a free-standing (001) film of 6 cation layers cut from monoclinic (P21/c) ZrO2, 2×1 cell, bare, doped with 1 Ba for Zr and 1 O vacancy per 54 Å² cell, dopants in the middle layers; r²SCAN+rVV10 (remark: not checked against measurements; the doped film is only metastable); mean Δ bond vector, doped vs undoped, cation layer 1 from the surface, symmetrized over both faces: 0.16 angstrom; mean Δ bond vector, doped vs undoped, cation layer 2 from the surface, symmetrized over both faces: 0.30 angstrom; mean Δ bond vector, doped vs undoped, cation layer 3 from the surface, symmetrized over both faces: 0.50 angstrom
cubic MgO (100) slab model (rock salt, Fm-3m, 7 cation layers, no substrate), p(3×3), clean surfaces, 1 Sr on Mg sites per 79 Å², dopants one cation layer below the surface; r²SCAN+rVV10 (remark: not checked against measurements); average change in bond vectors upon doping, cation layer 1 counted from the surface near the dopants: 0.08 angstrom; average change in bond vectors upon doping, cation layer 2 counted from the surface near the dopants: 0.09 angstrom; average change in bond vectors upon doping, cation layer 3 counted from the surface near the dopants: 0.04 angstrom; average change in bond vectors upon doping, cation layer 4 counted from the surface near the dopants: 0.01 angstrom; average change in bond vectors upon doping, cation layer 5 counted from the surface near the dopants: 0.00 angstrom; average change in bond vectors upon doping, cation layer 6 counted from the surface near the dopants: 0.00 angstrom